Computed values

1. methyl-modified amorphous SiO2 (SiOCH surrogate, 2.8 Si-CH3 and 1.4 OH groups/nm²) with O-H* converted to O-MoO2Br* by MoO2Br2 through HBr elimination, H2 adsorbed, 1.45 nm² periodic slab model: transition-state theory on optB88-vdW//r2SCAN+rVV10 (remark: not checked against measurements; one patch of a glass that a learned potential made; the slab may have a lower form) log10 of the rate constant of molecular desorption in s⁻¹ (150 °C) 12.3, log10 of the rate constant of molecular desorption in s⁻¹ (250 °C) 12.3, log10 of the rate constant of molecular desorption in s⁻¹ (350 °C) 12.3, log10 of the rate constant of molecular desorption in s⁻¹ (450 °C) 12.3
2. gas-phase dissociative ionization e⁻ + Si(allyl)Cl3 → Si(allyl)Cl2⁺ + Cl + 2 e⁻: B2GP-PLYP-D3(BJ)//ωB97X-D3(BJ) (remark: not checked against measurements) thermochemical threshold energy at 0 K 11.72 eV
3. zircon-type HfSiO4, point defect Si_Hf, charge +2, spin 1, about C1 symmetry, nucleus: Hf with 8 O at 2.05 to 2.56 Å, 4.07 Å from the atom with the most spin: DD-PBE0 on HSE06 geometries (remark: a lower, rearranged state exists) net spin on the atom (in its Voronoi cell) -0.011 electrons
4. clean Ru(0001), TiCl4 adsorbed on a full inhibitor layer of acetylacetone (enol) (bound by Hacac → C5H7O2* + ½ H2; 2.5 per nm²), less one molecule per cell,, at a gas pressure of 10 Pa, in a 1.57 nm² simulation cell: transition-state theory on optB88-vdW//r2SCAN+rVV10 (remark: not checked against measurements; with estimated vibrations) log10 of the equilibrium fractional coverage by the intact molecule, ignoring reactions (250 °C) -1.2
5. aqueous cleavage of the Sn-O bond of Sn(OH)3-OGa(OH)2(H2O) (a cluster model of an oxide of In, Ga, Zn or Sn, such as IGZO or ITO) by HF, 3 additional explicit water molecules, 1 M etchant, pathway in which the metal first binds the incoming group: B3LYP-D4/C-PCM (remark: this method missed its lab check; the metal has fewer neighbors than in many solids, so may react far more easily than its film; the metal may hold too few waters; ωB97M-V's barriers on metals are below measured ones; forms with a further bridge, which can be much lower, were left out) Gibbs energy rise at 25 °C (between the two points that set ωB97M-V's barrier) 50.3 kJ/mol
6. cubic Nb (Im-3m), off-center Ar on the Nb site: RPBE + defect scattering theory residual resistivity in the dilute limit 6.45 μΩ cm per at.%
7. amorphous InGaZnO4 of low density (4.75 g/cm³), O atom (bonded to 2 In and 1 Ga; 3.92 Å from the defect) at an O vacancy (charge +2; the missing O was bonded to 1 In, 1 Ga and 1 Zn; nearest metals Ga at 2.1 Å, In at 2.5 Å, Zn at 2.5 Å, In at 3.3 Å and Ga at 3.4 Å): r2SCAN meta-GGA (remark: such values missed their lab check; a learned potential made the glass) quadrupole coupling C_Q of ¹⁷O 4.48 MHz, field-gradient asymmetry η 0.59
8. orthorhombic NiSi (Pnma), point defect Al_Ni: LAK + defect scattering theory (remark: not checked against measurements) residual resistivity in the dilute limit (averaged over directions) 17.4 μΩ cm per at.%
9. orthorhombic Ru3Al2B2 (Cmmm), relaxed using the r2SCAN functional, c the shortest axis and b the longest: HSE06 + Boltzmann transport with a constant mean free path (remark: the same calculation in r2SCAN missed its lab check) ordinary weak-field Hall coefficient at 295 K (negative if electron-like) (field along a) 1.09 ×10⁻¹⁰ m³/C, ordinary weak-field Hall coefficient at 295 K (negative if electron-like) (field along b) 2.16 ×10⁻¹⁰ m³/C, ordinary weak-field Hall coefficient at 295 K (negative if electron-like) (field along c) -0.202 ×10⁻¹⁰ m³/C, ordinary weak-field Hall coefficient at 295 K (negative if electron-like) (averaged over directions) 1.01 ×10⁻¹⁰ m³/C
10. benzotriazole adsorbed on bare C54-TiSi2(001), intact molecule, surface coverage 0.64 nm^-2: r2SCAN+rVV10 (remark: not checked against measurements; the thin slab distorts; the surface is metastable, as it has a lower form) adsorption energy (negative if bound) -2.34 eV
11. gaseous chlorodimethylaluminium (AlMe2Cl), C atom (bonded to 3 H and Al; one of 2 alike), free gas-phase molecule: r2SCAN ΔSCF on r2SCAN+rVV10 geometries (remark: its lab check passed, but lacked some of these elements) core-level C 1s binding energy (from the vacuum level, calibrated to one measured line) 289.91 eV, core-level C 1s binding-energy shift (relative to C bonded to 4 H in gaseous CH4) -0.93 eV, initial-state part of the C 1s shift (relative to C bonded to 4 H in gaseous CH4) -0.04 eV, final-state (screening) part of the C 1s shift (relative to C bonded to 4 H in gaseous CH4) -0.89 eV
12. Si-I, nearest-neighbor Se_Si–Se_Si pair, charge 0, atom: Si with 3 Si at 2.32 to 2.34 Å and 1 Se at 2.41 Å, 2.4 Å from the defect: PBEsol ΔSCF on r2SCAN geometries (remark: such values missed their lab check; one k-point can split like atoms by about 0.3 eV; the frozen core may make Si's shifts 10 to 20% too large; less sure, as charge may have moved towards the hole) core-level Si 2p binding-energy shift (relative to the perfect crystal) 0.32 eV